Simulation summary

Mg3Sb2(0001) on a GaAs(111)A substrate, fit 3
functional: r2SCAN+rVV10
work of separation: 0.993 J/m²
shortest distance across: 2.65 Å
interface dipole: -0.770 eV

Sr3SiO(010) on a TaON(100) substrate
functional: r2SCAN+rVV10
work of separation: 1.91 J/m²
shortest distance across: 1.97 Å
interface dipole: -2.74 eV

Na(110) on an AlGaN2(100) [wurtzite (11-20)] substrate
functional: r2SCAN+rVV10
remark: this method failed a lab check: work of separation
work of separation: 0.924 J/m²

Pt(100) on a NdTe(100) substrate
functional: r2SCAN+rVV10
work of separation: 3.10 J/m²
shortest distance across: 2.60 Å
contact potential: 2.74 eV

Cr(110) on an As2Te3(001) substrate
functional: r2SCAN+rVV10
remark: this method failed a lab check: work of separation
work of separation: 2.39 J/m²

Fm-3m Pt(111) on R-3m Ba3As2O8(0001)
functional: r2SCAN+rVV10
remark: this method failed a lab check: work of separation
work of separation: 0.620 J/m²

InP(110) on a BaSiO3(001) substrate
functional: r2SCAN+rVV10
work of separation: 0.466 J/m²
shortest distance across: 2.19 Å
interface dipole: 1.51 eV

P63/mcm Ti5Si3(10-10) on F-43m SiC(110)
functional: r2SCAN+rVV10
remark: this method failed a lab check: work of separation
work of separation: 4.31 J/m²

interface between Ru(0001) and rhombohedral trifluoride-type AlF3(01−12)
functional: r2SCAN+rVV10
remark: this method failed a lab check: a work of adhesion's change between two substrates
work of separation: 0.580 J/m²
work of adhesion (at most twice the metal's surface energy): 0.579 J/m²
contact angle: 145 degrees

Mo3Si(100) on a V3Si(100) substrate
functional: r2SCAN+rVV10
work of separation: 6.56 J/m²
shortest distance across: 2.38 Å
contact potential: -0.390 eV

K3Bi(10-10) on a Cs2ZrCl6(111) substrate
functional: r2SCAN+rVV10
work of separation: 0.223 J/m²
shortest distance across: 3.04 Å
interface dipole: -0.841 eV

PrCd(110) on a K2MgH4(001) substrate
functional: r2SCAN+rVV10
remark: this method failed a lab check: work of separation
work of separation: 0.428 J/m²

ZnSiN2(010) on a Sr2Si(100) substrate
functional: r2SCAN+rVV10
work of separation: 1.79 J/m²
shortest distance across: 2.18 Å
interface dipole: 2.63 eV

F-43m BAs(110) on Imma Zn2SnO4(010) [spinel (110)]
functional: r2SCAN+rVV10
work of separation: 2.57 J/m²
shortest distance across: 1.39 Å
interface dipole: 0.774 eV

PrMg(100) on a HfN(100) substrate
functional: r2SCAN+rVV10
work of separation: 1.63 J/m²
shortest distance across: 2.24 Å
contact potential: 1.43 eV

cubic CdS(100) on a KAuO2(010) substrate
functional: r2SCAN+rVV10
work of separation: 0.638 J/m²
shortest distance across: 2.37 Å
interface dipole: 2.77 eV

TiN(100) on a CrN(100) substrate
functional: r2SCAN+rVV10
remark: this method failed a lab check: work of separation
work of separation: 3.62 J/m²

hexagonal MoTe2(0001) on a MgPdF6(0001) substrate
functional: r2SCAN+rVV10
work of separation: 0.567 J/m²
shortest distance across: 2.80 Å
interface dipole: -3.47 eV

WSe2(0001) on a rhombohedral Al2O3(0001) substrate
functional: r2SCAN+rVV10
work of separation: 0.472 J/m²
shortest distance across: 2.83 Å
interface dipole: -0.379 eV

SrCl2(111) on a SrF2(111) substrate
functional: r2SCAN+rVV10
work of separation: 0.264 J/m²
shortest distance across: 2.32 Å
interface dipole: 0.527 eV

NiGe(101) on a TeO2(110) substrate
functional: r2SCAN+rVV10
remark: this method failed a lab check: work of separation
work of separation: 1.30 J/m²

In(101) on a SrNbO3(010) substrate
functional: r2SCAN+rVV10
work of separation: 1.09 J/m²
shortest distance across: 3.44 Å
contact potential: 1.63 eV

LaN(100) on a rhombohedral Al2O3(11-23) substrate
functional: r2SCAN+rVV10
work of separation: 2.20 J/m²
shortest distance across: 1.82 Å
interface dipole: -0.721 eV

GaP(100) on a ZnO(11-20) substrate
functional: r2SCAN+rVV10
work of separation: 1.60 J/m²
shortest distance across: 1.89 Å
interface dipole: -0.427 eV

Ag2O(100) on a BaMg2Bi2(10-11) substrate
functional: r2SCAN+rVV10
work of separation: 1.88 J/m²
shortest distance across: 1.93 Å
interface dipole: 0.650 eV

NbC(100) on a ScTaO4(010) substrate
functional: r2SCAN+rVV10
remark: this method failed a lab check: work of separation
work of separation: 0.991 J/m²

WO3(001) on an AlGaN2(100) [wurtzite (11-20)] substrate
functional: r2SCAN+rVV10
work of separation: 0.893 J/m²
shortest distance across: 1.85 Å
interface dipole: 0.286 eV

zinc-blende BN(111)B on a Ba2TiSi2O8(100) substrate
functional: r2SCAN+rVV10
work of separation: 2.68 J/m²
shortest distance across: 1.38 Å
interface dipole: 2.60 eV

Im-3 IrAs3(100) on I-42m Cu2CdGeTe4(001)
functional: r2SCAN+rVV10
work of separation: 0.798 J/m²
shortest distance across: 2.40 Å
interface dipole: 0.717 eV

Fm-3m NaCl(110) on Pnma LaGaO3(100)
functional: r2SCAN+rVV10
work of separation: 0.964 J/m²
shortest distance across: 2.30 Å
interface dipole: -0.185 eV

Pm-3m MgAg(100) on I-42m NiSi3P4(100)
functional: r2SCAN+rVV10
remark: this method failed a lab check: work of separation
work of separation: 1.43 J/m²

TiPtSn(110) on a SrBi2O4(100) substrate, fit 2
functional: r2SCAN+rVV10
work of separation: 1.36 J/m²
shortest distance across: 1.77 Å
interface dipole: 2.08 eV